ordered Ga₀.₁₂₅Al₀.₈₇₅N [Cm], point defect Ga_Al, 2a site, fractional coordinates 0.09, 0, 0.67, growth limit where the defect forms most readily by r2SCAN with HSE06 band edges => formation energy with Fermi level at valence band top (charge 0) 0.08 eV
Ge2SiS4 [P21/c], S on Si's site, in the growth that favours it most by r2SCAN+rVV10 with HSE06 band edges => formation energy with Fermi level at valence band top (charge +2) 1.29 eV, formation energy with Fermi level at valence band top (charge +1) 2.59 eV, formation energy with Fermi level at valence band top (charge 0) 3.02 eV, formation energy with Fermi level at valence band top (charge -1) 4.15 eV, formation energy with Fermi level at valence band top (charge -2) 5.83 eV
8H-ZnS, point defect Hᵢ, in the growth limit that most favours this defect by r2SCAN with HSE06 band edges => formation energy with Fermi level at valence band top (charge +1) 0.41 eV, formation energy with Fermi level at valence band top (charge 0) 2.99 eV, formation energy with Fermi level at valence band top (charge -1) 4.72 eV
CuCaSF [P4/nmm], point defect Hᵢ, in the growth limit that most favours this defect by r2SCAN with HSE06 band edges => formation energy with Fermi level at valence band top (charge +1) 1.23 eV, formation energy with Fermi level at valence band top (charge 0) 2.44 eV, formation energy with Fermi level at valence band top (charge -1) 4.01 eV